Computed values

1. loss of NH2 from HfF(NH2) to give HfF in the gas phase: PBE0-D3(BJ)//ωB97X-D3(BJ) (remark: not checked against measurements; the spin-orbit correction may lower a closed shell slightly too much) BDE(0 K) 4.32 eV